Computed values

Within HISS, Zn-site W with added H close to the a-HfO2/a-InGaZn4O7 interface (0.3 Å into the amorphous HfO2 from interface 1) (remark: one site in one model; shallow levels aren't counted; the passivant doesn't stay bonded at the defect; includes a wider rearrangement of the stack) is found to have a stable defect charge at EF − EV = 0, with EV that of a-InGaZn4O7 of 5 e and a q at EF = E_CBM of amorphous InGaZn4O7 of 4 e.